Formula, Space group, Case, Method, Remark, Result
tantalum aluminum boride (TaAlB), "Cmcm, no. 63", in the MoAlB lattice, DFT-PBEsol, -, average DOS within approximately ±0.2 eV of the Fermi level 0.344 states/eV per atom; polarization-averaged intraband plasma energy 5.154 eV; ρ × λ (directional average) 11.77 10⁻¹⁶ Ω m²
intermetallic ScInSnAl, "Pmmm, no. 47", -, revTPSS, -, average DOS within approximately ±0.2 eV of the Fermi level 0.442 states/eV per atom
Sc3TiBi2P2, P3m1, -, WC, -, average DOS within approximately ±0.2 eV of the Fermi level 0.763 states/eV per atom
intermetallic NbRuCo2, "P4/mmm, no. 123", shear strain of +4.5% between the [001] and [110] directions, SCAN+rVV10, -, average DOS within approximately ±0.2 eV of the Fermi level 0.860 states/eV per atom; mean Fermi velocity ⟨v_F⟩ 3.608 10⁵ m/s; elastic strain energy 14.44 meV per atom; shear stress 8.301 GPa
β-molybdenum digermanide, -, shear strain of +1.5% between the [001] and [100] directions, DFT-PBEsol, -, average DOS within approximately ±0.2 eV of the Fermi level 0.235 states/eV per atom; mean Fermi velocity ⟨v_F⟩ 3.984 10⁵ m/s; elastic strain energy 1.585 meV per atom; shear stress 2.308 GPa
intermetallic Sr3MgAg2, "P4/mmm, no. 123", -, DFT (LDA), -, average DOS within approximately ±0.2 eV of the Fermi level 0.920 states/eV per atom
HfZr3CN3, "Pm-3m, no. 221", -, LDA (VWN), -, average DOS within approximately ±0.2 eV of the Fermi level 0.283 states/eV per atom
W4Mo, C2/m, -, SOGGA, -, average DOS within approximately ±0.2 eV of the Fermi level 0.472 states/eV per atom
TaTiCN, "Imm2, no. 44", -, r²SCAN+rVV10, -, average DOS within approximately ±0.2 eV of the Fermi level 0.498 states/eV per atom; mean Fermi velocity ⟨v_F⟩ 2.273 10⁵ m/s
nickel gallium silicide (Ni2GaSi), "P6_3/mmc, no. 194", in the Ni2GaAl lattice, AM05, -, average DOS within approximately ±0.2 eV of the Fermi level 0.310 states/eV per atom
palladium silver telluride (Pd5AgTe), "P4/mmm, no. 123", -, DFT (LDA), -, average DOS within approximately ±0.2 eV of the Fermi level 0.497 states/eV per atom
intermetallic Ba2Al, "I4/mmm, no. 139", -, vdW-DF2, -, average DOS within approximately ±0.2 eV of the Fermi level 0.835 states/eV per atom; mean Fermi velocity ⟨v_F⟩ 4.265 10⁵ m/s
Zr2Si2TeSe, "P4mm, no. 99", +2% (110) biaxial strain, LAK, -, average DOS within approximately ±0.2 eV of the Fermi level 0.153 states/eV per atom
intermetallic Zr5Zn, "P-62m, no. 189", -, DFT (r2SCAN), -, average DOS within approximately ±0.2 eV of the Fermi level 0.848 states/eV per atom
hafnium titanium germanide (HfTiGe), "I4/mmm, no. 139", -, DFT-PBEsol, -, average DOS within approximately ±0.2 eV of the Fermi level 0.869 states/eV per atom; VRH shear modulus G 70.01 GPa; polycrystalline Young's modulus (Hill) 180.3 GPa; elastic constant C11 185.8 GPa; elastic constant C12 136.8 GPa; elastic constant C13 83.92 GPa
scandium bismuth sulfide (ScBiS2), "C2/c, no. 15", "-2.4% uniaxial deformation along [010], cell otherwise fixed", DFT-PBEsol, -, average DOS within approximately ±0.2 eV of the Fermi level 0.135 states/eV per atom; elastic strain energy 3.882 meV per atom; axial stress under uniaxial loading (tensile positive) -2.283 GPa
intermetallic Co2RuSn, "Fm-3m, no. 225", -, WC, -, average DOS within approximately ±0.2 eV of the Fermi level 1.340 states/eV per atom; mean Fermi velocity ⟨v_F⟩ 2.307 10⁵ m/s; spin polarization P close to the Fermi level -62.10 %; maximum local spin moment 1.450 μB
WMo4C5, P-6m2, -, optB86b-vdW, -, average DOS within approximately ±0.2 eV of the Fermi level 0.207 states/eV per atom
MgPdCuGe, F-43m, -, GAM, -, average DOS within approximately ±0.2 eV of the Fermi level 0.275 states/eV per atom; mean Fermi velocity ⟨v_F⟩ 9.243 10⁵ m/s; VRH shear modulus G 41.42 GPa; polycrystalline Young's modulus (Hill) 107.1 GPa; elastic constant C11 107.4 GPa; elastic constant C12 75.90 GPa
intermetallic Ca2Cu2Sn, "Cmmm, no. 65", -, DFT (r2SCAN), doubtful: it relaxed to a cell whose proportions differ from the given one's by over 8%, average DOS within approximately ±0.2 eV of the Fermi level 0.398 states/eV per atom
epsilon-Ag3Sn, "Pmmn, no. 59", -0.75% uniaxial strain parallel to [010], hybrid DFT (HSE06), doubtful, average DOS within approximately ±0.2 eV of the Fermi level 0.215 states/eV per atom
intermetallic PbSn, "Pmma, no. 51", -, WC, -, average DOS within approximately ±0.2 eV of the Fermi level 0.194 states/eV per atom; mean Fermi velocity ⟨v_F⟩ 6.693 10⁵ m/s
intermetallic Ta2FeCoPt4, "Cmmm, no. 65", in the Ta2FeCoNi4 lattice, DFT (r2SCAN), -, average DOS within approximately ±0.2 eV of the Fermi level 0.276 states/eV per atom; spin polarization P close to the Fermi level -7.12 %; maximum local spin moment 2.166 μB
intermetallic NbAuAl, "P-6m2, no. 187", in the HfAuAl lattice, rev-vdW-DF2, -, average DOS within approximately ±0.2 eV of the Fermi level 0.617 states/eV per atom; mean Fermi velocity ⟨v_F⟩ 2.562 10⁵ m/s